Within DFT (r2SCAN), Co5Ni3 (I-4m2) is found to have a minimum cobalt–nickel bond distance d_min of 2.44 angstrom, a nearest-neighbour spacing d(Ni–Ni) of 2.44 angstrom and a nearest-neighbour spacing d(Co–Co) of 2.45 angstrom.

Within DFT (r2SCAN), TiFePt2 (P4/mmm) is found to have a minimum iron–platinum bond distance d_min of 2.72 angstrom and a minimum titanium–platinum bond distance d_min of 2.72 angstrom.

Within DFT (r2SCAN), CaAgSn3 (Cm) is found to have a minimum silver–tin bond distance d_min of 2.69 angstrom, a nearest-neighbour spacing d(Sn–Sn) of 2.94 angstrom and a minimum calcium–silver bond distance d_min of 3.34 angstrom.

Within DFT (r2SCAN), La3Cu7Zn2 (R-3m) is found to have a minimum copper–zinc bond distance d_min of 2.47 angstrom, a nearest-neighbour spacing d(Cu–Cu) of 2.55 angstrom, a minimum lanthanum–copper bond distance d_min of 3.03 angstrom and a minimum lanthanum–zinc bond distance d_min of 3.14 angstrom.